| Compound | Symmetry | Functional | Remark | Result |
|---|---|---|---|---|
| Ti3NiIr2InAl2 | Amm2 | r²SCAN | - | shear modulus of elasticity 88.9 GPa; Young's modulus of elasticity 228 GPa; Poisson's ratio (μ) 0.28; density ρ 9.11 g cm⁻³; bulk modulus 175 GPa; universal anisotropy factor AU 0.09 |
| TlCeBr4 | C2/c, monoclinic | r²SCAN+U | - | Br 4p orbital occupancy per atom 5.4; Br 4p-band center vs. VBM (occupied states) -2.16 eV |
| ZrRhZn | P-62m, hexagonal | r²SCAN | - | formation energy from the elements -0.68 eV per atom |
| Cs2Pu2F7 | Cmmm, orthorhombic | r²SCAN | - | density of states at the Fermi level with spin-orbit coupling 0.69 per eV per atom |
| C20H12Br2N2 | P-1, triclinic | r²SCAN+rVV10 | - | conduction-band effective mass at 4° from the a axis 9.9 m_0 |
| MgNiRhIn | F-43m | r²SCAN | - | formation energy from the elements -0.38 eV per atom |
| Ba2DyNpO6 | C2/m, monoclinic | r²SCAN | - | separation of the two highest valence bands in the VBM spin channel 0.55 eV |
| LiYHfS4 | Imma, orthorhombic | r²SCAN | - | effective mass of electrons 0.53 m_0 |
| FrZn2F6 | P-31m | r²SCAN | - | avg. Bader charge (Fr) 0.97 e; avg. Bader charge (Zn) 1.63 e; avg. Bader charge (F) -0.70 e |
| DyHo2YN4 | P2/m, monoclinic | r²SCAN | 4f levels left out | hull distance 2 meV atom⁻¹; density ρ 9.15 g cm⁻³ |
| C6H7N5O4S | P-1, triclinic | r²SCAN+rVV10 | - | minimum hydrogen–oxygen bond distance d_min 1.00 Å; minimum hydrogen–nitrogen bond distance d_min 1.03 Å; minimum carbon–hydrogen bond distance d_min 1.08 Å; N–N nearest-neighbor distance 1.31 Å; minimum carbon–nitrogen bond distance d_min 1.33 Å; C–C nearest-neighbor distance 1.38 Å |
| NaBiCu2O4 | P4/nmm, tetragonal | r²SCAN | - | hull distance 32 meV atom⁻¹; cohesive energy of the solid 3.91 eV per atom; density ρ 6.33 g cm⁻³; ΔEf with SOC -1.048 eV per atom |